According to r2SCAN+rVV10, RbSnGeTe3 (Cmcm) has a volume of 35.7 Å3/atom.
According to r2SCAN+rVV10, LaAu2Bi (P63/mmc) has a volume of 24.9 Å3/atom.